Simulation summary

When MgGe4S2 [P-3m1] is calculated with a photodiode's simulation (drift-diffusion, with HSE06's gap and carriers and r²SCAN's spectrum), the PD bandwidth is 31.61 GHz, the η × f_3dB is 30.80 GHz, the saturation photocurrent density is 3335.5 A/cm² and the QE at 850 nm is 97 %.
When AlSiCN [Pmn21] (wavelength: 248, thickness: 2000, diameter: 50, bias: 3, gap: HSE06, bands: semilocal) is calculated with a photodiode's simulation (drift-diffusion, with HSE06's gap and AMSET on r²SCAN's bands), the PD bandwidth is 19.13 GHz, the QE at 248 nm is 63 %, the η × f_3dB is 12.07 GHz and the saturation photocurrent density is 2218.1 A/cm².
We ran a photodiode's simulation (drift-diffusion, with HSE06's gap and AMSET on r²SCAN's bands) on PbTh3O8 [P4/nbm] (wavelength: 248, thickness: 2000, diameter: 80, bias: 5, gap: HSE06, bands: semilocal) and found that its PD bandwidth is 1.77 GHz, its QE at 248 nm is 100 %, its η × f_3dB is 1.77 GHz and its saturation photocurrent density is 266.8 A/cm².
When pyrite-type CdSe2 [Pa-3] (wavelength: 630, thickness: 500, diameter: 5, bias: 0, gap: HSE06, bands: semilocal) is calculated with a photodiode's simulation (drift-diffusion, with HSE06's gap and AMSET on r²SCAN's bands), the PD bandwidth is 7.40 GHz, the QE at 630 nm is 93 %, the η × f_3dB is 6.86 GHz and the saturation photocurrent density is 1642.5 A/cm².
We ran a photodiode's simulation (drift-diffusion, with HSE06's gap and AMSET on r²SCAN's bands) on BaCd4Se2S3 [P-4m2] (wavelength: 355, thickness: 2000, diameter: 80, bias: 5, gap: HSE06, bands: semilocal) and found that its PD bandwidth is 5.80 GHz, its QE at 355 nm is 100 %, its η × f_3dB is 5.80 GHz and its saturation photocurrent density is 413.9 A/cm².
When β-ZrMo2O8 is calculated with a photodiode's simulation (drift-diffusion, with HSE06's gap and AMSET on r²SCAN's bands), the PD bandwidth is 2.38 GHz, the η × f_3dB is 2.38 GHz, the saturation photocurrent density is 341.1 A/cm² and the QE at 193 nm is 100 %.
We ran a photodiode's simulation (drift-diffusion, with HSE06's gap and AMSET on r²SCAN's bands) on BaSrMg4BiAs3 [C2/m] (wavelength: 580, thickness: 500, diameter: 5, bias: 0, gap: HSE06, bands: semilocal) and found that its PD bandwidth is 11.02 GHz, its QE at 580 nm is 98 %, its η × f_3dB is 10.81 GHz and its saturation photocurrent density is 1448.4 A/cm².
When KZnInAs2 [Pnma] (wavelength: 850, thickness: 1500, diameter: 30, bias: 3, gap: HSE06, bands: hse06) is calculated with a photodiode's simulation (drift-diffusion, with HSE06's gap and carriers and r²SCAN's spectrum), the PD bandwidth is 23.35 GHz, the QE at 850 nm is 99 %, the η × f_3dB is 23.22 GHz and the saturation photocurrent density is 2901.2 A/cm².